Relaxed structures from a DFT study of interstitial O near the interface of amorphous HfO2 on amorphous InGaZnO4

They can include metastable forms and reference structures, such as a clean host or a free molecule. Learned potentials proposed many of the starting structures, and made any amorphous part.

A periodic cell (Ga20Hf40In20O161Zn20), relaxed in r2SCAN:
261
Lattice="11 0 0 0 11 0 0 0 26.3517" pbc="T T T"
O 7.879 1.046 0.058
O 6.055 8.394 0.109
In 1.73 9.311 0.231
O 4.376 5.707 0.442
O 5.189 0.082 0.465
Ga 0.869 4.343 0.713
O 3.441 8.263 0.676
In 9.534 2.163 0.894
O 10.376 5.597 0.88
Zn 5.243 2.022 0.994
O 0.216 7.962 1.118
O 7.63 9.781 1.535
Zn 6.982 7.495 1.593
O 7.183 5.424 1.693
In 4.849 9.563 1.822
O 0.748 10.295 1.844
In 1.883 1.044 1.897
In 9.7 9.563 1.855
O 0.755 2.846 1.978
O 1.845 5.37 1.983
Zn 7.271 0.597 2.072
O 3.659 2.156 2.18
Ga 8.998 5.516 2.233
In 3.647 6.599 2.219
O 8.792 7.461 2.297
O 6.627 2.418 2.354
Ga 0.66 6.775 2.473
O 9.26 0.861 2.649
O 9.229 3.667 2.636
O 5.372 7.749 2.788
O 3.207 10.452 2.82
Zn 2.949 3.772 2.887
Zn 6.206 4.204 2.916
O 1.991 7.83 3.136
O 5.85 10.856 3.403
O 4.511 4.873 3.458
O 10.465 5.938 3.637
Ga 1.625 9.623 3.571
Zn 4.242 0.946 3.695
In 0.107 3.852 3.784
Zn 8.163 2.451 3.852
O 10.342 9.297 3.921
O 1.226 0.631 4.082
O 7.684 5.995 4.52
In 9.137 7.611 4.515
In 10.193 0.381 4.59
O 1.996 4.01 4.577
In 5.81 7.198 4.763
O 3.697 6.83 4.935
Ga 6.84 10.388 4.852
O 6.776 3.288 5.007
O 7.308 8.663 4.995
O 8.17 0.684 5.238
O 10.185 2.643 5.179
O 3.751 1.759 5.363
O 2.097 9.455 5.427
In 3.671 4.808 5.529
Ga 7.282 4.817 5.88
In 2.034 0.65 6.065
Zn 5.435 2.173 6.053
Ga 3.023 8.021 6.113
O 5.971 0.089 6.339
O 5.666 5.621 6.317
O 9.923 7.535 6.472
O 10.969 10.746 6.48
O 4.776 8.458 6.742
Zn 0.408 8.808 6.754
Ga 10.624 3.065 6.925
Ga 7.727 0.971 7.102
O 0.068 4.782 7.392
O 8.35 4.901 7.383
O 1.833 7.445 7.371
O 3.304 4.488 7.54
Ga 4.876 10.137 7.485
O 1.004 1.942 7.573
Ga 9.765 6.116 7.585
O 9.192 2.166 7.748
O 6.462 2.271 7.686
O 3.155 10.778 7.686
Zn 5.618 6.951 7.757
Zn 1.746 5.606 8.017
O 8.445 10.578 8.081
In 10.394 0.394 8.414
O 7.207 7.217 8.791
O 0.613 9.558 8.814
In 7.817 3.478 8.924
Zn 2.023 2.27 9.137
O 5.741 10.424 9.061
Ga 4.212 4.538 9.232
Ga 2.377 10.064 9.232
O 4.542 6.414 9.256
O 10.258 6.715 9.319
In 7.543 9.162 9.286
Zn 5.5 1.408 9.399
O 3.927 2.701 9.54
O 3.645 8.968 9.947
O 6.111 4.406 10.026
O 2.328 5.467 9.977
Ga 10.908 8.368 10.053
O 7.262 1.85 10.181
O 2.185 0.51 10.29
O 10.174 0.946 10.38
Ga 3.128 7.2 10.418
O 9.081 3.991 10.539
O 9.297 9.101 10.598
In 6.282 6.534 10.695
Ga 9.631 5.724 10.769
O 1.346 2.788 10.906
O 1.396 7.931 11.063
O 6.477 8.801 11.116
Ga 4.93 9.908 11.082
In 8.414 0.587 11.324
O 5.059 0.777 11.295
Ga 1.651 4.48 11.484
Zn 0.695 0.621 11.574
In 3.387 1.964 11.584
Zn 6.605 3.055 11.604
O 8.232 6.501 11.645
O 4.391 6.942 11.8
O 0.011 5.261 11.902
O 3.416 4.113 12.066
In 9.811 3.235 12.433
In 8.679 8.471 12.554
O 0.308 9.954 12.572
O 7.95 2.103 12.834
O 4.319 9.553 12.811
O 6.015 5.309 12.9
Ga 1.122 8.331 12.949
Ga 3.988 5.585 12.956
O 8.127 10.499 13.02
O 10.774 1.571 13.177
O 5.938 3.869 13.229
O 2.636 1.069 13.302
O 2.156 6.641 13.427
O 10.481 7.486 13.379
Zn 5.637 8.444 13.526
O 1.156 3.918 13.613
Zn 7.813 5.931 13.783
O 7.316 7.775 13.912
Zn 10.275 10.735 13.948
O 9.39 4.628 13.959
Hf 0.246 5.708 14.131
Zn 3.276 10.382 14.145
Hf 1.41 2.145 14.465
Hf 7.414 0.946 14.613
O 1.875 8.832 14.717
O 4.172 5.507 14.805
O 5.637 2.192 15.139
O 4.752 8.217 15.324
Hf 5.599 4.203 15.374
Hf 3.015 7.187 15.355
O 8.955 10.866 15.392
O 0.654 0.309 15.506
O 7.306 5.133 15.573
O 8.425 2.341 15.687
O 6.096 10.787 15.724
O 1.617 5.71 15.825
O 2.863 2.611 15.863
O 0.07 2.787 15.941
O 10.164 6.002 15.897
O 3.317 10.719 16.055
Hf 9.157 4.254 16.166
Hf 9.982 1.147 16.568
Hf 4.508 1.233 16.558
Hf 1.292 9.755 16.727
Hf 5.863 9.029 16.801
O 7.509 7.984 16.951
O 10.786 8.26 17.121
O 2.388 7.889 17.175
O 5.396 4.263 17.345
Hf 0.55 6.404 17.436
Hf 1.746 3.345 17.494
O 10.861 4.339 17.65
O 10.483 10.607 17.82
O 8.28 4.628 17.925
O 5.06 7.401 17.913
O 5.846 1.456 18.058
Hf 6.72 6.1 18.167
Hf 9.028 8.732 18.153
O 9.303 1.97 18.294
O 3.456 2.272 18.28
O 2.235 10.289 18.358
O 2.087 5.15 18.546
O 5.087 9.924 18.527
O 7.934 10.374 18.542
O 1.004 1.992 18.684
Hf 3.529 8.511 19.029
Hf 5.209 3.21 19.155
O 8.095 7.179 19.229
Hf 9.804 3.765 19.292
O 10.565 6.147 19.317
Hf 9.667 0.407 19.642
Hf 2.546 0.846 19.703
O 5.814 5.297 19.715
O 1.652 7.783 19.71
Hf 6.301 0.247 19.756
O 9.97 8.968 19.972
O 6.833 2.503 20.176
O 4.549 1.264 20.387
Hf 1.366 5.774 20.369
O 8.605 4.766 20.517
O 0.506 0.174 20.622
O 2.987 9.93 20.625
O 0.393 4.043 20.717
O 4.254 7.598 20.667
O 9.677 2.195 20.756
O 4.151 3.823 20.791
O 8.101 0.155 20.914
Hf 9.242 6.664 20.923
Hf 0.777 9.126 21.057
O 2.256 2.006 21.397
O 5.978 9.914 21.454
Hf 4.661 5.713 21.591
Hf 7.53 3.538 21.748
O 0.144 7.02 21.756
Hf 0.363 2.244 21.873
O 7.909 7.819 21.872
O 2.534 5.923 21.981
Hf 4.117 2.331 22.325
O 6.502 5.199 22.286
Hf 4.174 9.217 22.264
Hf 7.893 9.77 22.396
O 2.074 8.679 22.61
O 10.072 9.548 22.571
O 4.018 0.218 22.845
O 6.153 2.418 22.882
O 8.94 5.61 22.852
O 5.083 7.379 23.098
O 4.143 4.286 23.213
O 8.712 2.881 23.263
O 0.596 0.815 23.45
O 0.4 3.4 23.52
Hf 1.524 6.951 23.451
Hf 7.237 6.716 23.566
O 8.509 0.109 24.011
O 7.248 8.757 24.119
O 3.257 2.118 24.3
Hf 9.681 4.415 24.352
Hf 10.393 10.414 24.376
O 3.955 9.259 24.517
O 6.116 0.3 24.564
Hf 7.307 1.984 24.58
O 0.085 6.016 24.598
O 2.946 6.331 24.703
Hf 4.118 0.236 24.87
O 5.885 5.827 24.891
O 0.605 8.623 24.885
Hf 1.194 2.06 24.999
Hf 3.996 4.342 25.179
O 8.484 6.343 25.254
Hf 4.574 7.409 25.324
O 8.23 3.599 25.616
O 5.566 3.059 25.727
Hf 7.262 10.018 25.791
O 10.788 0.804 25.921
O 10.738 3.339 25.922
Hf 10.149 7.27 25.869
O 9.295 9.248 25.908
O 2.252 3.688 26.006
O 2.374 0.38 26.109
Zn 6.839 4.815 26.252

A periodic cell (Ga20Hf40In20O161Zn20, charge -1, net moment 1 μB), relaxed in r2SCAN:
261
Lattice="11 0 0 0 11 0 0 0 26.3517" pbc="T T T"
O 7.927 1.069 0.037
O 6.086 8.415 0.089
In 1.741 9.343 0.232
O 5.218 0.093 0.466
O 4.374 5.744 0.452
Ga 0.867 4.358 0.72
O 3.452 8.293 0.687
In 9.579 2.149 0.93
O 10.39 5.624 0.869
Zn 5.27 2.037 1.006
O 0.214 7.995 1.117
O 7.668 9.799 1.517
Zn 7.003 7.507 1.583
O 7.204 5.436 1.69
In 4.864 9.58 1.827
In 1.909 1.054 1.932
In 9.72 9.577 1.884
O 0.765 10.315 1.855
O 0.765 2.849 1.979
O 1.855 5.384 1.977
Zn 7.303 0.61 2.066
O 3.688 2.15 2.189
Ga 9.017 5.524 2.224
O 6.688 2.429 2.328
In 3.666 6.602 2.269
O 8.806 7.472 2.304
Ga 0.668 6.788 2.458
O 9.256 3.675 2.634
O 9.289 0.861 2.682
O 5.4 7.762 2.781
O 3.231 10.458 2.844
Zn 2.963 3.778 2.857
Zn 6.261 4.194 2.932
O 1.993 7.846 3.12
O 4.546 4.823 3.429
O 5.884 10.874 3.372
O 10.481 5.942 3.627
Ga 1.636 9.633 3.585
Zn 4.267 0.949 3.727
In 0.117 3.853 3.809
Zn 8.226 2.441 3.885
O 10.365 9.297 3.943
O 1.259 0.639 4.106
O 2.014 3.997 4.546
O 7.693 5.967 4.535
In 9.152 7.591 4.521
In 10.242 0.37 4.655
O 3.705 6.756 4.83
In 5.828 7.183 4.761
Ga 6.882 10.381 4.815
O 6.808 3.251 5.011
O 7.334 8.653 4.954
O 10.165 2.642 5.19
O 8.22 0.645 5.269
O 3.78 1.793 5.383
O 2.095 9.422 5.419
In 3.701 4.736 5.517
Ga 7.291 4.783 5.9
Ga 3.003 7.94 6.01
In 2.07 0.661 6.113
Zn 5.51 2.097 6.063
O 5.95 0.066 6.24
O 5.654 5.573 6.287
O 9.902 7.494 6.477
O 0.05 10.773 6.543
O 4.782 8.384 6.605
Zn 0.404 8.76 6.753
Ga 10.626 3.035 6.958
Ga 7.862 0.92 7.148
O 1.853 7.312 7.26
O 0.065 4.769 7.351
O 8.331 4.82 7.412
Ga 4.918 10.055 7.378
O 3.326 4.419 7.531
O 1.084 2.023 7.555
Ga 9.732 6.059 7.579
O 6.524 2.147 7.716
Zn 5.553 6.918 7.717
O 3.204 10.668 7.668
O 9.244 2.129 7.831
Zn 1.763 5.52 8.002
O 8.61 10.547 8.108
In 10.583 0.37 8.574
O 7.208 7.199 8.656
O 0.589 9.297 8.714
O 5.874 10.308 8.88
In 7.748 3.394 9.013
Zn 2.096 2.233 9.188
Ga 4.229 4.488 9.219
O 4.466 6.395 9.202
In 7.605 9.125 9.211
Ga 2.353 9.927 9.168
Zn 5.42 1.253 9.346
O 10.227 6.608 9.318
O 3.957 2.673 9.606
O 1.582 0.403 9.845
O 6.081 4.458 9.988
Ga 10.883 8.245 10.039
O 3.553 8.814 9.976
O 2.343 5.313 10.056
O 6.966 1.901 10.373
O 10.019 0.999 10.481
O 9.113 3.906 10.51
In 6.307 6.54 10.535
Ga 3.082 7.043 10.485
O 9.284 8.991 10.592
O 4.455 0.358 10.818
Ga 9.622 5.637 10.77
O 6.457 8.69 11.024
O 1.498 2.632 11.052
O 1.345 7.832 11.086
Ga 4.839 9.62 11.144
In 8.256 0.633 11.348
Zn 0.66 0.666 11.583
Ga 1.704 4.359 11.634
O 8.174 6.384 11.614
In 3.561 1.924 11.78
O 4.483 6.745 11.791
Zn 6.51 3.112 11.919
O 0.008 5.161 11.907
O 3.477 4.002 12.224
In 9.836 3.22 12.434
In 8.551 8.431 12.507
O 0.251 9.96 12.561
O 5.462 1.58 12.941
O 8.041 2.182 12.878
Ga 4.445 5.338 12.923
O 4.308 9.406 12.905
O 7.811 10.454 12.934
Ga 1.012 8.322 12.951
O 10.748 1.559 13.222
O 6.148 4.568 13.193
O 2.514 0.974 13.318
O 10.367 7.462 13.35
O 2.01 6.729 13.471
O 1.16 3.902 13.654
Zn 7.763 5.767 13.672
Zn 5.641 8.436 13.777
O 7.266 7.611 13.864
Zn 10.188 10.727 13.913
O 9.385 4.61 13.988
Hf 0.24 5.721 14.136
Zn 3.243 10.354 14.174
Hf 7.184 1.035 14.492
Hf 1.337 2.094 14.502
O 1.818 8.894 14.747
O 4.268 5.635 14.752
O 5.521 2.346 15.197
O 8.782 10.93 15.232
Hf 2.996 7.234 15.297
Hf 5.639 4.323 15.443
O 0.499 0.306 15.529
O 4.726 8.307 15.511
O 8.252 2.393 15.687
O 7.338 5.225 15.682
O 5.946 10.877 15.738
O 1.659 5.727 15.836
O 2.767 2.602 15.913
O 10.94 2.778 15.939
O 10.199 5.998 15.919
O 3.156 10.805 16.081
Hf 9.153 4.262 16.169
Hf 9.781 1.156 16.486
Hf 4.442 1.244 16.59
Hf 1.253 9.775 16.7
O 7.52 7.863 16.922
Hf 5.966 9.148 16.98
O 10.77 8.267 17.119
O 2.386 7.899 17.176
O 5.362 4.421 17.387
Hf 0.579 6.427 17.433
Hf 1.705 3.329 17.538
O 10.868 4.346 17.677
O 10.232 10.603 17.758
O 5.845 1.573 18.05
O 8.296 4.625 17.971
Hf 6.764 6.141 18.144
O 5.152 7.559 18.074
Hf 8.986 8.72 18.121
O 9.252 1.962 18.292
O 3.43 2.304 18.321
O 7.496 10.12 18.293
O 2.061 10.294 18.413
O 4.849 10.134 18.485
O 2.098 5.14 18.568
O 0.949 1.972 18.743
Hf 3.501 8.56 19.026
Hf 5.209 3.291 19.174
Hf 9.784 3.741 19.284
O 10.585 6.194 19.327
O 8.135 7.192 19.257
Hf 9.836 0.431 19.637
Hf 6.279 0.312 19.689
Hf 2.563 0.852 19.728
O 5.836 5.345 19.742
O 1.662 7.792 19.725
O 9.993 9.121 19.909
O 6.826 2.556 20.197
O 4.559 1.311 20.407
Hf 1.372 5.784 20.368
O 8.633 4.764 20.541
O 2.991 9.959 20.636
O 8.142 0.091 20.687
O 0.576 0.213 20.691
O 0.379 4.077 20.738
O 4.247 7.657 20.693
O 9.719 2.186 20.762
O 4.151 3.874 20.807
Hf 9.257 6.647 20.939
Hf 0.796 9.141 21.054
O 2.276 2.054 21.401
O 5.998 9.979 21.438
Hf 4.67 5.772 21.586
Hf 7.508 3.6 21.769
O 0.143 7.069 21.761
Hf 0.386 2.292 21.891
O 7.94 7.852 21.862
O 2.537 5.954 21.984
Hf 4.127 2.369 22.335
O 6.502 5.26 22.305
Hf 4.195 9.251 22.269
Hf 7.914 9.81 22.322
O 10.097 9.592 22.539
O 2.093 8.71 22.613
O 4.032 0.253 22.853
O 6.163 2.457 22.902
O 8.936 5.643 22.869
O 5.099 7.427 23.109
O 8.738 2.916 23.235
O 4.152 4.321 23.224
O 0.618 0.852 23.463
O 0.42 3.436 23.544
Hf 1.535 6.984 23.452
Hf 7.24 6.776 23.582
O 8.527 0.171 23.937
O 7.27 8.829 24.071
O 3.269 2.149 24.311
Hf 9.694 4.44 24.352
Hf 10.395 10.447 24.356
O 3.966 9.294 24.529
O 6.133 0.344 24.573
Hf 7.347 2.009 24.568
O 0.087 6.05 24.591
O 2.949 6.362 24.706
Hf 4.138 0.27 24.88
O 5.89 5.869 24.901
O 0.619 8.658 24.879
Hf 1.209 2.076 25.02
Hf 4 4.37 25.188
O 8.482 6.418 25.261
Hf 4.57 7.436 25.347
O 8.218 3.653 25.572
O 5.564 3.097 25.75
Hf 7.276 10.044 25.776
O 10.809 0.805 25.924
O 10.728 3.345 25.936
Hf 10.159 7.312 25.858
O 9.303 9.285 25.868
O 2.252 3.716 26.011
O 2.397 0.411 26.124
Zn 6.819 4.826 26.26

A periodic cell (Ga20Hf40In20O161Zn20), relaxed in r2SCAN:
261
Lattice="11 0 0 0 11 0 0 0 26.3517" pbc="T T T"
O 7.885 1.042 0.041
O 6.064 8.401 0.084
In 1.724 9.335 0.224
O 4.373 5.724 0.437
O 5.185 0.093 0.471
Ga 0.874 4.352 0.725
O 3.436 8.282 0.675
In 9.526 2.171 0.89
O 10.387 5.619 0.889
Zn 5.236 2.034 0.995
O 0.208 7.987 1.115
O 7.63 9.783 1.524
Zn 6.988 7.511 1.582
O 7.188 5.435 1.689
In 4.845 9.575 1.823
O 0.75 10.313 1.847
In 1.89 1.056 1.917
In 9.7 9.581 1.856
O 0.771 2.861 1.998
O 1.848 5.382 1.991
Zn 7.264 0.598 2.06
O 3.67 2.162 2.205
Ga 9.002 5.525 2.236
In 3.643 6.611 2.215
O 6.643 2.432 2.337
O 8.791 7.47 2.308
Ga 0.652 6.786 2.464
O 9.258 0.869 2.645
O 9.238 3.676 2.645
O 5.372 7.757 2.779
O 3.208 10.453 2.836
Zn 2.954 3.787 2.896
Zn 6.201 4.214 2.902
O 1.985 7.838 3.137
O 5.855 10.869 3.407
O 4.518 4.889 3.463
O 10.467 5.946 3.642
Ga 1.619 9.627 3.581
Zn 4.234 0.941 3.718
Zn 8.154 2.453 3.834
In 0.111 3.862 3.804
O 10.341 9.31 3.922
O 1.236 0.627 4.103
O 7.683 5.995 4.537
In 9.137 7.618 4.521
In 10.202 0.393 4.596
O 2.008 4.011 4.59
In 5.811 7.184 4.747
O 3.696 6.828 4.949
Ga 6.842 10.391 4.856
O 6.784 3.281 5.014
O 7.301 8.663 4.991
O 8.176 0.691 5.228
O 10.216 2.638 5.205
O 3.75 1.733 5.399
O 2.085 9.447 5.444
In 3.665 4.809 5.557
Ga 7.284 4.811 5.897
Zn 5.446 2.174 6.048
In 2.032 0.63 6.102
Ga 3.019 8.018 6.127
O 5.985 0.101 6.347
O 5.651 5.598 6.314
O 9.935 7.533 6.472
O 10.971 10.742 6.494
O 4.77 8.483 6.726
Zn 0.418 8.801 6.775
Ga 10.644 3.059 6.956
Ga 7.76 1.007 7.083
O 0.096 4.779 7.391
O 8.358 4.889 7.394
O 1.841 7.422 7.39
Ga 4.885 10.151 7.489
O 1.018 1.927 7.625
O 3.3 4.438 7.578
Ga 9.779 6.103 7.575
O 6.482 2.285 7.688
Zn 5.571 6.96 7.719
O 3.154 10.744 7.733
O 9.202 2.17 7.77
Zn 1.764 5.594 8.076
O 8.45 10.608 8.071
In 10.41 0.388 8.43
O 7.211 7.254 8.671
O 0.645 9.558 8.842
In 7.813 3.489 8.977
O 5.727 10.432 9.082
Zn 2.032 2.259 9.198
O 4.501 6.433 9.223
In 7.564 9.179 9.24
Zn 5.531 1.428 9.341
Ga 4.222 4.518 9.25
O 10.294 6.692 9.303
Ga 2.413 10.026 9.298
O 3.959 2.649 9.63
O 6.078 4.45 9.994
O 3.653 8.898 10.05
O 2.387 5.382 10.066
Ga 10.92 8.348 10.057
O 7.173 1.949 10.277
O 2.23 0.479 10.357
O 10.168 0.908 10.393
O 9.203 3.949 10.476
In 6.334 6.539 10.548
Ga 3.145 7.11 10.514
O 9.284 9.03 10.564
Ga 9.674 5.693 10.745
O 1.352 2.777 10.96
O 1.4 7.901 11.07
O 6.531 8.688 11.06
O 5.153 0.571 11.245
Ga 4.965 9.665 11.186
In 8.387 0.673 11.335
Zn 0.69 0.582 11.607
Ga 1.686 4.45 11.62
O 8.203 6.388 11.588
In 3.365 1.923 11.66
Zn 6.522 3.095 11.843
O 4.524 6.753 11.823
O 0.025 5.268 11.918
O 3.432 3.998 12.197
In 9.873 3.251 12.428
O 5.355 1.401 12.495
In 8.578 8.422 12.5
O 0.219 9.915 12.555
O 8.009 2.183 12.868
Ga 4.442 5.301 12.906
O 4.352 9.449 12.904
O 7.97 10.478 12.929
Ga 1.032 8.307 12.965
O 6.14 4.521 13.148
O 10.725 1.525 13.167
O 2.513 0.977 13.298
O 10.374 7.473 13.379
O 2.02 6.699 13.454
O 1.092 3.874 13.621
Zn 7.75 5.744 13.665
O 7.267 7.591 13.831
Zn 5.626 8.386 13.782
Zn 10.16 10.702 13.912
O 9.38 4.606 13.974
Hf 0.227 5.722 14.142
Zn 3.253 10.354 14.173
Hf 7.256 0.987 14.519
Hf 1.323 2.081 14.495
O 4.274 5.593 14.737
O 1.847 8.875 14.725
O 5.542 2.285 15.097
Hf 3.004 7.194 15.291
O 8.791 10.879 15.294
Hf 5.641 4.259 15.41
O 0.506 0.285 15.507
O 4.723 8.277 15.5
O 8.276 2.352 15.686
O 7.334 5.176 15.652
O 5.967 10.839 15.71
O 1.649 5.7 15.824
O 2.768 2.602 15.872
O 10.937 2.759 15.924
O 10.186 5.98 15.923
O 3.171 10.8 16.067
Hf 9.156 4.241 16.167
Hf 9.809 1.129 16.512
Hf 4.462 1.24 16.542
Hf 1.258 9.747 16.692
O 7.52 7.833 16.907
Hf 5.972 9.119 16.976
O 10.775 8.245 17.106
O 2.385 7.872 17.157
O 5.361 4.353 17.352
Hf 0.58 6.404 17.435
Hf 1.715 3.315 17.522
O 10.868 4.318 17.67
O 10.264 10.576 17.768
O 5.84 1.528 18.023
O 8.293 4.593 17.959
O 5.147 7.516 18.049
Hf 6.757 6.107 18.13
Hf 8.987 8.687 18.112
O 9.254 1.934 18.299
O 3.432 2.278 18.287
O 7.51 10.094 18.282
O 2.078 10.264 18.391
O 4.868 10.076 18.497
O 2.097 5.123 18.558
O 0.956 1.948 18.712
Hf 3.503 8.523 19.016
Hf 5.201 3.252 19.155
O 8.125 7.159 19.242
Hf 9.786 3.72 19.285
O 10.577 6.162 19.319
Hf 9.821 0.397 19.643
Hf 6.269 0.276 19.681
Hf 2.558 0.826 19.703
O 5.829 5.303 19.717
O 1.653 7.763 19.705
O 9.982 9.079 19.907
O 6.818 2.516 20.178
O 4.549 1.283 20.384
Hf 1.367 5.759 20.364
O 8.631 4.738 20.543
O 2.98 9.928 20.622
O 8.127 0.061 20.686
O 0.57 0.184 20.673
O 0.382 4.045 20.724
O 4.242 7.622 20.682
O 9.711 2.158 20.767
O 4.145 3.845 20.791
Hf 9.248 6.63 20.932
Hf 0.793 9.112 21.042
O 2.269 2.025 21.379
O 5.984 9.957 21.436
Hf 4.662 5.739 21.575
Hf 7.49 3.566 21.751
O 0.139 7.045 21.751
O 7.923 7.832 21.849
Hf 0.385 2.264 21.883
O 2.529 5.929 21.98
Hf 4.113 2.344 22.32
O 6.499 5.236 22.288
Hf 4.182 9.229 22.258
Hf 7.902 9.788 22.323
O 10.079 9.579 22.534
O 2.081 8.685 22.607
O 4.013 0.232 22.841
O 6.145 2.424 22.887
O 8.94 5.643 22.869
O 5.091 7.407 23.103
O 8.695 2.92 23.249
O 4.147 4.299 23.21
Hf 1.524 6.961 23.446
O 0.611 0.832 23.458
O 0.396 3.416 23.534
Hf 7.238 6.752 23.569
O 8.507 0.152 23.942
O 7.271 8.797 24.075
O 3.255 2.134 24.298
Hf 10.38 10.436 24.349
Hf 9.683 4.426 24.354
O 3.949 9.275 24.52
O 6.111 0.315 24.569
Hf 7.31 1.992 24.572
O 0.081 6.032 24.597
O 2.943 6.34 24.699
Hf 4.116 0.251 24.867
O 5.888 5.845 24.887
O 0.6 8.644 24.875
Hf 1.195 2.069 25.014
Hf 3.997 4.351 25.174
O 8.476 6.371 25.267
Hf 4.566 7.42 25.323
O 8.236 3.603 25.621
O 5.565 3.074 25.732
Hf 7.261 10.024 25.772
O 10.777 0.812 25.912
O 10.739 3.352 25.937
Hf 10.149 7.292 25.862
O 9.29 9.271 25.883
O 2.256 3.697 26.014
O 2.375 0.405 26.116
Zn 6.843 4.83 26.245
